DFT results

When InP (F-43m) is measured, the surface energy is 0.86 J/m² ((110) face, fracture surface energy).
Q: What does r2SCAN+rVV10 give for the (11-20) surface of wurtzite InP in P63mc?
A: The E$_{surf}$ is 0.77 J/m^2.

Q: What does r2SCAN give for the (20$\bar{2}$1) surface plane of hexagonal Mn-Fe-Ga compound Mn$_{3}$Fe$_{3}$Ga$_{2}$ in P$\bar{6}$m2?
A: The E$_{surf}$ is 1.65 J/m^2.

In the lab, CeO2 (Fm-3m) shows a mean surface energy of 0.86 J/m² (surface enthalpy, hydrated surface, averaged over facets, calorimetry on nanoparticles).
Task: estimate the r2SCAN result for the (1 1 0) surface plane of fluorite CeO$_{2}$.
Answer: E$_{surf}$ 1.09 J/m^2

Q: What does r2SCAN give for the (112) surface of Zr4CuP in P4/mcc?
A: The E$_{surf}$ is 1.79 J/m^2.

Task: estimate the r2SCAN result for the (111) surface of pseudocubic Si3P4 in P-43m (remark: may be polar).
Answer: E$_{surf}$ 0.96 J/m^2

Task: estimate the r2SCAN result for the (110) surface of Ti4SiC2 in Cmcm.
Answer: E$_{surf}$ 2.35 J/m^2

Task: estimate the r2SCAN+rVV10 result for the (0 2 1) surface plane of orthorhombic Cs-Hg-Bi compound CsHg$_{3}$Bi in Cmcm.
Answer: E$_{surf}$ 0.42 J/m^2

Q: What does r2SCAN give for the (221) surface of Sc3BO6 in Cmc21?
A: The E$_{surf}$ is 1.24 J/m^2.

Task: estimate the r2SCAN result for the (1 1 0) surface plane of tetragonal silver zinc indium sulfide AgZn$_{2}$InS$_{4}$ in I$\bar{4}$2m.
Answer: E$_{surf}$ 0.49 J/m^2

Q: What does r2SCAN give for the (0 1 1) surface plane of orthorhombic strontium copper scandium sulfide SrCuScS$_{3}$ in Cmcm?
A: The E$_{surf}$ is 0.57 J/m^2.

Q: What does r2SCAN give for the (0 0 1) surface plane of orthorhombic cadmium manganese telluride Cd$_{3}$MnTe$_{4}$ in Pmm2?
A: The E$_{surf}$ is 0.45 J/m^2.

Q: What does r2SCAN give for TmCu4Ag(211) surface in F-43m, no. 216?
A: The E$_{surf}$ is 1.62 J/m^2.

Q: What does r2SCAN give for the (01$\bar{1}$2) surface plane of rhombohedral PrGeO in R$\bar{3}$m?
A: The E$_{surf}$ is 0.94 J/m^2.

Q: What does r2SCAN give for the (10$\bar{1}$2) surface plane of hexagonal Ca-Cu-Pb compound Ca$_{5}$CuPb$_{3}$ in P6$_{3}$/mcm?
A: The E$_{surf}$ is 0.60 J/m^2.

Task: estimate the r2SCAN+rVV10 result for the (1 1 1) surface plane of cubic Ta-Nb compound Ta$_{3}$Nb in Fm$\bar{3}$m.
Answer: E$_{surf}$ 3.11 J/m^2

Task: estimate the r2SCAN result for the (010) surface of LaMnSi2 in Cmcm.
Answer: E$_{surf}$ 1.47 J/m^2

Task: estimate the r2SCAN result for the (0 1 1) surface plane of orthorhombic Mn-Fe compound Mn$_{3}$Fe$_{13}$ in Amm2.
Answer: E$_{surf}$ 2.26 J/m^2

Task: estimate the r2SCAN result for the (10-10) surface of Zr2BSb in P63/mmc (remark: perhaps lowered by a distortion).
Answer: E$_{surf}$ 1.44 J/m^2

Q: What does r2SCAN give for the (11$\bar{2}$0) surface plane of rhombohedral magnesium gallium sulfide Mg$_{3}$Ga$_{2}$S$_{6}$ in R3?
A: The E$_{surf}$ is 0.52 J/m^2.

Q: What does r2SCAN give for the (3 1 0) surface plane of tetragonal scandium nitride Sc$_{5}$N$_{4}$ in I4/m?
A: The E$_{surf}$ is 1.38 J/m^2.

Task: estimate the r2SCAN result for the (1 0 0) surface plane of tetragonal hafnium silicide Hf$_{5}$Si$_{4}$ in P4$_{1}$2$_{1}$2.
Answer: E$_{surf}$ 2.10 J/m^2

Q: What does r2SCAN give for the (1 0 0) surface plane of tetragonal strontium nickel molybdenum oxide Sr$_{2}$NiMoO$_{6}$ in I4/m?
A: The E$_{surf}$ is 1.10 J/m^2.

Task: estimate the r2SCAN result for the (0 0 1) surface plane of orthorhombic potassium gallium antimonide KGaSb$_{4}$ in Pnma.
Answer: E$_{surf}$ 0.42 J/m^2

Q: What does r2SCAN give for the (100) surface of Co3Ga2Ge in Cmmm?
A: The E$_{surf}$ is 1.35 J/m^2.